Computed values

Q: What does r2SCAN molecular dynamics give for the recoil ejection of Al from the surface of bare NiAl(110) + 4.3 Cl/nm² (kick along the outward normal to the Al atom, which has 6 Al-Ni, 4 Al-Al and 1 Al-Cl bonds to the surface and lies 1.92 Å below the highest atom, 0.92 nm² cell at 0 K, one trajectory after a recoil of 9.264 eV)?
A: The kinetic energy of the Al along the normal (at 6.7 fs) is 8.57 eV, the kinetic energy of the Al along the normal (at 13.94 fs) is 6.43 eV, the kinetic energy of the Al along the normal (at 22.16 fs) is 4.54 eV, the kinetic energy of the Al along the normal (at 30.9 fs) is 3.76 eV, the kinetic energy of the Al along the normal (at 40.14 fs) is 3.30 eV and the kinetic energy of the Al along the normal (at 51.67 fs) is 2.82 eV.